Calculated properties

r2SCAN run on monoclinic ordered Cd₀.₆Zn₀.₄Te (space group #8) (remark: doubtful: it includes the strain energy of another functional's geometry) finished: heat of formation = -0.55 eV atom⁻¹
EAM (force field) run on CoNiCu3 (space group Imm2) (remark: without LO-TO splitting) finished: highest phonon wavenumber at q = 0 (without LO–TO splitting) = 284 cm^-1
MACE-MPA-0 (machine-learned potential) run on rhombohedral LaBiO₂ (space group #166) finished: Voigt–Reuss–Hill shear modulus = 19.62 GPa, E_VRH = 54.78 GPa, stiffness matrix element C11 = 137.4 GPa, stiffness matrix element C12 = 67.49 GPa, stiffness matrix element C13 = 56.39 GPa, stiffness matrix element C33 = 152.6 GPa
PBEsol run on CaMn2Bi2 (space group P-3m1) (remark: not the ground state) finished: crystal density = 7.130 g cm⁻³
r2SCAN run on Cs2PbF6 (space group Fm-3m) (remark: doubtful) finished: hole effective mass (harmonic mean over directions) = 6.443 m0
LDA run on orthorhombic Rh₂Pt₇ (space group #69), at the lattice parameters of Co₂Pt₇ finished: DOS within ~0.2 eV of E_F = 1.785 states/eV per atom
TPSS run on monoclinic Li₅RhO₄ (space group #12) finished: total magnetic moment per atom = 0.20 μ_B/atom
r²SCAN+rVV10 run on tetragonal Rh₄AuIn₃ (space group #123) (remark: doubtful: it includes the strain energy of another functional's geometry) finished: heat of formation = -0.37 eV atom⁻¹